DFT results

At the RPBE//rev-vdW-DF2 level, BH2OC(CH3)(CHC(CH3)(O)) adsorbed on the Mo(110) surface (remark: the same calculation in rev-vdW-DF2 missed its lab check on binding energies) shows a harmonic free energy of adsorption at 10 Pa (200 °C) of 0.07 eV, a harmonic free energy of adsorption at 10 Pa (300 °C) of 0.40 eV and a harmonic free energy of adsorption at 10 Pa (400 °C) of 0.72 eV.
At the r2SCAN+rVV10//rev-vdW-DF2 level, MoOCl3 adsorbed on Si-terminated hexagonal MoSi2(10-11) (remark: the same calculation in rev-vdW-DF2 missed its lab check on binding energies; some starts fell apart, so it may be short-lived) shows a harmonic free energy of adsorption at 10 Pa (200 °C) of -1.71 eV, a harmonic free energy of adsorption at 10 Pa (300 °C) of -1.40 eV and a harmonic free energy of adsorption at 10 Pa (400 °C) of -1.09 eV.
At the rev-vdW-DF2 level, H2O adsorbed on Ni-terminated δ-Ni2Si(100) (axes b < a < c) (remark: this method missed its lab check on binding energies) shows a harmonic free energy of adsorption at 10 Pa (200 °C) of 0.40 eV, a harmonic free energy of adsorption at 10 Pa (300 °C) of 0.60 eV and a harmonic free energy of adsorption at 10 Pa (400 °C) of 0.80 eV.
According to rev-vdW-DF2, cyclo[CH(SiI3)CHCHCHCH] adsorbed on Ni/Si-terminated NiSi(010) (axes b < a < c) (remark: this method missed its lab check on binding energies) has a harmonic free energy of adsorption at 10 Pa (200 °C) of -0.94 eV, a harmonic free energy of adsorption at 10 Pa (300 °C) of -0.61 eV and a harmonic free energy of adsorption at 10 Pa (400 °C) of -0.27 eV.
According to optB88-vdW//rev-vdW-DF2, adsorbed AlF on Al/Rh-terminated RhAl(110) (remark: the same calculation in rev-vdW-DF2 missed its lab check on binding energies) has a harmonic free energy of adsorption at 10 Pa (200 °C) of -1.65 eV, a harmonic free energy of adsorption at 10 Pa (300 °C) of -1.41 eV and a harmonic free energy of adsorption at 10 Pa (400 °C) of -1.18 eV.
At the rev-vdW-DF2 level, CH2CHCCH on Ru(10-15) (remark: this method missed its lab check on binding energies) shows a harmonic free energy of adsorption at 10 Pa (200 °C) of -2.78 eV, a harmonic free energy of adsorption at 10 Pa (300 °C) of -2.48 eV and a harmonic free energy of adsorption at 10 Pa (400 °C) of -2.18 eV.
According to r2SCAN+rVV10//rev-vdW-DF2, CH3C(CH2)OH adsorbed on the (100) facet of RuAl with Al as the terminating layer (remark: the same calculation in rev-vdW-DF2 missed its lab check on binding energies) has a harmonic free energy of adsorption at 10 Pa (200 °C) of 0.06 eV, a harmonic free energy of adsorption at 10 Pa (300 °C) of 0.34 eV and a harmonic free energy of adsorption at 10 Pa (400 °C) of 0.61 eV.
At the r2SCAN+rVV10//rev-vdW-DF2 level, surface-bound Al(N(CH3)2)(CH3)2 on Al3Sc (111), Al/Sc-terminated (remark: the same calculation in rev-vdW-DF2 missed its lab check on binding energies) shows a harmonic free energy of adsorption at 10 Pa (200 °C) of -0.25 eV, a harmonic free energy of adsorption at 10 Pa (300 °C) of 0.06 eV and a harmonic free energy of adsorption at 10 Pa (400 °C) of 0.36 eV.
According to optB88-vdW//rev-vdW-DF2, CH2CO on Ir(211) (remark: the same calculation in rev-vdW-DF2 missed its lab check on binding energies) has a harmonic free energy of adsorption at 10 Pa (200 °C) of -0.91 eV, a harmonic free energy of adsorption at 10 Pa (300 °C) of -0.66 eV and a harmonic free energy of adsorption at 10 Pa (400 °C) of -0.41 eV.
At the r2SCAN+rVV10//rev-vdW-DF2 level, adsorbed Co(CO)4 on Co/Si-terminated CoSi2(110) (remark: the same calculation in rev-vdW-DF2 missed its lab check on binding energies; a pose with a barely broken bond is lower; some starts fell apart, so it may be short-lived) shows a harmonic free energy of adsorption at 10 Pa (200 °C) of -0.53 eV, a harmonic free energy of adsorption at 10 Pa (300 °C) of -0.22 eV and a harmonic free energy of adsorption at 10 Pa (400 °C) of 0.08 eV.
At the RPBE//rev-vdW-DF2 level, adsorbed CH3CCH on Si-terminated C54-TiSi2(111) (remark: the same calculation in rev-vdW-DF2 missed its lab check on binding energies) shows a harmonic free energy of adsorption at 10 Pa (200 °C) of -0.20 eV, a harmonic free energy of adsorption at 10 Pa (300 °C) of 0.07 eV and a harmonic free energy of adsorption at 10 Pa (400 °C) of 0.34 eV.
At the RPBE//rev-vdW-DF2 level, AlF2I adsorbed on Al/Ir-terminated IrAl(110) (remark: the same calculation in rev-vdW-DF2 missed its lab check on binding energies; a pose with a barely broken bond is lower; some starts fell apart, so it may be short-lived) shows a harmonic free energy of adsorption at 10 Pa (200 °C) of -0.36 eV, a harmonic free energy of adsorption at 10 Pa (300 °C) of -0.09 eV and a harmonic free energy of adsorption at 10 Pa (400 °C) of 0.18 eV.
According to rev-vdW-DF2, Ni(CH2CHCH2)Cp adsorbed on Al/Ni-terminated NiAl(110) (remark: this method missed its lab check on binding energies) has a harmonic free energy of adsorption at 10 Pa (200 °C) of 0.66 eV, a harmonic free energy of adsorption at 10 Pa (300 °C) of 0.91 eV and a harmonic free energy of adsorption at 10 Pa (400 °C) of 1.15 eV.
According to optB88-vdW//rev-vdW-DF2, Si2Cl6* on Si-terminated PtSi(011) (setting with b < a < c) (remark: the same calculation in rev-vdW-DF2 missed its lab check on binding energies) has a harmonic free energy of adsorption at 10 Pa (200 °C) of 0.63 eV, a harmonic free energy of adsorption at 10 Pa (300 °C) of 0.88 eV and a harmonic free energy of adsorption at 10 Pa (400 °C) of 1.14 eV.
According to r2SCAN+rVV10//rev-vdW-DF2, adsorbed CH3CH2CH3 on Co/Si-terminated CoSi(100) (remark: the same calculation in rev-vdW-DF2 missed its lab check on binding energies; the slab's lower magnetic state isn't used) has a harmonic free energy of adsorption at 10 Pa (200 °C) of 0.53 eV, a harmonic free energy of adsorption at 10 Pa (300 °C) of 0.75 eV and a harmonic free energy of adsorption at 10 Pa (400 °C) of 0.96 eV.
At the optB88-vdW//rev-vdW-DF2 level, CH4 adsorbed on Si-terminated ZrSi2(021) (axes c < a < b) (remark: the same calculation in rev-vdW-DF2 missed its lab check on binding energies) shows a harmonic free energy of adsorption at 10 Pa (200 °C) of 0.62 eV, a harmonic free energy of adsorption at 10 Pa (300 °C) of 0.77 eV and a harmonic free energy of adsorption at 10 Pa (400 °C) of 0.91 eV.